aqueous-phase Si–O bond scission by H2O, assisted by H3PO4, in the Si(OH)3–OB(OH)2 cluster model of borosilicate glass, with 3 extra explicit water molecules and 1 M etchant, via an associative route by PBE0-D3(BJ)/SMD//B3LYP-D4 (remark: this method missed its lab check) -> ΔG_PC relative to isolated reactants (T = 25 °C) 16.5 kJ/mol